Computed values

According to r²SCAN, BaO4 (space group P2/m) (cell parameters taken from SrO4) (remark: doubtful: a missing or small moment may come from starting with too little spin, or none) has a density of electronic states g(E) within roughly 0.2 eV on either side of the Fermi level of 1.240 states/eV per atom. According to SCAN, Ti2TaIr (space group P4_2/mmc) has a density of electronic states g(E) within roughly 0.2 eV on either side of the Fermi level of 0.979 states/eV per atom. At the r²SCAN level, CuMoF6 (space group R-3) shows a density of electronic states g(E) within roughly 0.2 eV on either side of the Fermi level of 0.706 states/eV per atom, an electron spin polarization in an energy window around EF of 100 % and a maximum site-projected spin moment of 1.349 μ_B. At the LAK level, HfCo5 (space group F-43m) shows a density of electronic states g(E) within roughly 0.2 eV on either side of the Fermi level of 0.966 states/eV per atom, an electron spin polarization in an energy window around EF of -53.30 % and a maximum site-projected spin moment of 1.980 μ_B. According to PBEsol, A15 Nb3Si (space group Pm-3n) (-2.25% biaxial strain in the (001) plane, other dimensions held) has a density of electronic states g(E) within roughly 0.2 eV on either side of the Fermi level of 1.194 states/eV per atom, an energy relative to the unstrained structure of 26.76 meV atom⁻¹ and a ⟨σ∥⟩ (tension positive) of -11.80 GPa. At the mBEEF level, CoPtGeSi (space group Pmc2_1) (+5.4% shear, axes [001] and [100]) shows a density of electronic states g(E) within roughly 0.2 eV on either side of the Fermi level of 0.200 states/eV per atom. At the PBEsol level, AgCu2GaTe4 (space group I-42m) (+2% biaxial strain in the (001) plane, other dimensions held) shows a density of electronic states g(E) within roughly 0.2 eV on either side of the Fermi level of 0.606 states/eV per atom, an energy relative to the unstrained structure of 7.658 meV atom⁻¹ and a ⟨σ∥⟩ (tension positive) of 2.255 GPa. At the r²SCAN level, PdCoO2 delafossite shows a density of electronic states g(E) within roughly 0.2 eV on either side of the Fermi level of 0.122 states/eV per atom. At the MS-PBEl level, CsCl-type YSb shows a density of electronic states g(E) within roughly 0.2 eV on either side of the Fermi level of 0.845 states/eV per atom. According to PBEsol, V7Ir (space group I4/mmm) has a density of electronic states g(E) within roughly 0.2 eV on either side of the Fermi level of 0.864 states/eV per atom, a polycrystalline shear modulus in the Voigt-Reuss-Hill approximation of 81.34 GPa, a Hill-averaged Young's modulus of 218.1 GPa, an elastic stiffness coefficient c11 of 328.7 GPa, an elastic stiffness coefficient c12 of 197.8 GPa and an elastic stiffness coefficient c13 of 158.8 GPa. According to r2SCAN+rVV10, Y2Ag5Si2 (space group P4/mmm) has a density of electronic states g(E) within roughly 0.2 eV on either side of the Fermi level of 0.470 states/eV per atom. At the LDA level, HgCu7 (space group Fm-3m) shows a density of electronic states g(E) within roughly 0.2 eV on either side of the Fermi level of 0.298 states/eV per atom. At the r2SCAN+D3(BJ) level, beta1-Cu3Al (space group Fm-3m) (-0.75% biaxial strain in the (110) plane) shows a density of electronic states g(E) within roughly 0.2 eV on either side of the Fermi level of 0.252 states/eV per atom and an average vF of 12.31 10⁵ m/s. According to r²SCAN, Cr3Pt4 (space group I4/mmm) has a density of electronic states g(E) within roughly 0.2 eV on either side of the Fermi level of 1.038 states/eV per atom. According to HSE06, ordered In0.75Al0.25Sb (space group P2/m) (+1.2% shear, axes [100] and [010]) has a density of electronic states g(E) within roughly 0.2 eV on either side of the Fermi level of 0.496 states/eV per atom. At the OFR2 level, Co4Ni3Pd (space group P2/m) shows a density of electronic states g(E) within roughly 0.2 eV on either side of the Fermi level of 0.970 states/eV per atom, an electron spin polarization in an energy window around EF of -70.74 % and a maximum site-projected spin moment of 1.793 μ_B.